Cs3Y2PuSe6 (C2/m) was studied in r2SCAN+rVV10, where its volume equals 32.6 Å³/atom.